DFT results

compound & symmetry & functional & RPA-based ideal brittle fracture toughness K$_G$ [MPa √m] \\
\hline
AlSiCN & P3m1 & derived from r²SCAN, and from the RPA on the lowest face (on RPBE's orbitals, with r²SCAN's relaxation) & 1.44 \\